DFT results

We ran HSE on As substituting for Se (next to 2 Pb and 3 Sn) in PbSnSSe (space group Cm) (1 in 6) and found that its calculated widest gap near the Fermi level is 0.722 eV and its calculated gap between filled and empty levels is 0.000 eV.
We ran GGA-PBEsol on the (11-20) facet of magnesium cyanamide (MgCN2) (space group P6_3/mmc) (thickness t = 8.1 Å) and found that its electron affinity is 2.05 eV.
When Nb2Ti (space group Cmcm) is calculated with GGA-PBEsol, the volume is 17.1 Å³/atom.
We ran M05 on Cs2Rh2SSe3 (space group Cm) and found that its calculated band gap is 2.65 eV.
We ran GGA-PBEsol on Si incorporated on the Ni sublattice in L12 Ni3Pt (space group Pm-3m) (1 of 24 replaced) and found that its lattice constant a is 3.601 Å, its mean distance from the doped site to its 12 nearest neighbours is 2.541 Å and its change in volume per atom is -0.010 %.
We ran WC on a neutral Hf vacancy (8-fold site) in a sheet of Hf3Se2 (periodic cell with 20 atoms) (remark: doubtful) and found that its work function is 4.14 eV.
When Ba3LaO9Y3 (space group R3) is calculated with GGA-PBEsol, the formation energy is -3.26 eV/atom.
We ran PET-OMat-S (machine-learned potential) on HKSe3 (space group P-1) (remark: doubtful: it relaxed to a cell whose proportions differ from the given one's by over 8%; without LO-TO splitting) and found that its highest zone-center phonon frequency is 2208 cm-1.
We ran LAK on hexagonal niobium diboride and found that its density of states within about 0.4 eV of the Fermi level is 0.347 states/eV per atom.
When AlC2Nb4P (space group P-6m2) is calculated with GGA-PBEsol, the density of states within about 0.4 eV of the Fermi level is 0.373 states/eV per atom.
We ran r2SCAN-L on the (100) surface of Na2PtSe2 (space group Cmc21) (7.4 Å film) and found that its electron affinity is 3.24 eV.
We ran DFT-LDA on the (100) facet of Fe2GaNi (space group I4/mmm) (thickness t = 6.9 Å) (remark: doubtful: it includes the strain energy of another functional's geometry) and found that its surface energy is 2.77 J/m2.